DFT results

DFT (r2SCAN) gives NdCoGe2 [Cmcm] a per-atom electron population of the occupied Ge(4p) states of 2.8 and a DOS-weighted average of E − EF over occupied Ge 4p states of -3.14 eV.

DFT (r2SCAN) predicts that the 193Ir Mössbauer spectrum of La2Ni4IrSb3 [P-4m2] has a δ(Ir) relative to metallic Ir of 0.44 mm/s.

r²SCAN+rVV10 predicts that RbI3O8 [P-4] has an average QTAIM charge of Rb of 0.88 e, an average QTAIM charge of I of 2.69 e and an average QTAIM charge of O of -1.12 e.

DFT (r2SCAN) gives MgGaSn [I4mm] a colour parameter L* of 95, an a* coordinate in CIELAB color space of -1, a colour coordinate b* of 0.00 and a chroma (C*ab) of 1.

DFT (r2SCAN) predicts that MnPd6Al [P4/mmm] has a volume-normalised absorption cross-section of a small spherical particle in water over 400–700 nm of 15 μm²/μm³ and a volume-normalised absorption cross-section of a small spherical particle in water over 700–1350 nm of 5.3 μm²/μm³.

r²SCAN+U+rVV10 gives TiGe2F8 [C2/m] a m*_DOS,h of 2.8 m_0, a Nv at 300 K of 1.2e+20 per cm³ and a VB1–VB2 splitting of 0.55 eV.

DFT (r2SCAN) gives YScS [P3m1] a mean Y Bader volume of 23.3 Å³, a mean Sc Bader volume of 21.2 Å³ and a mean S Bader volume of 25.7 Å³.

DFT (r2SCAN) gives BaCaZn2Si2 [P-3m1] an unscreened intraband plasma energy of 1.87 eV, a minimum unscreened plasma energy over polarizations of 0.98 eV, a lowest plasmon energy of 11.62 eV, an absorptance averaged over the solar spectrum in the opaque limit of 55 %, a daylight transmittance of a 10 nm film of 27 % and a hyperbolic bandwidth of 0.00 eV.

r²SCAN+rVV10 predicts that CdSnSbAs [R3m] has an average QTAIM charge of Cd of 0.51 e, an average QTAIM charge of Sn of 0.48 e, an average QTAIM charge of Sb of -0.32 e and an average QTAIM charge of As of -0.67 e.

DFT (r2SCAN) gives YPdAuSn [F-43m] an atomic volume of 20.2 Å3/atom.

DFT (r2SCAN) predicts that Y2Pd2Ge3 [Cmcm] has a colour parameter L* of 75, an a* coordinate in CIELAB color space of -1, a colour coordinate b* of 0.00 and a chroma (C*ab) of 1.

r²SCAN+rVV10 predicts that TlGdMnS3 [Cmcm] has a calculated E_gap of 1.82 eV.

DFT (r2SCAN) predicts that NbPd12Au3 [P4/mmm] has an atomic volume of 15.5 Å3/atom.

DFT (r2SCAN) predicts that Mg2Co12P7 [P-6] has a net magnetization of 0.20 T and a spin polarization ratio at the Fermi level of 26 %.

hybrid DFT (HSE06) gives Tl2WI2Cl4 [C2/m] a largest absolute integrated magnetization in any W atomic sphere of 1.19 μ_B.

GW (G0W0@HSE06) predicts that MgRu2O6 [P42/mnm] has a calculated minimum direct band gap of 1.32 eV, a Z(VBM) of 0.72 and a quasiparticle renormalization factor Z at the CBM of 0.74.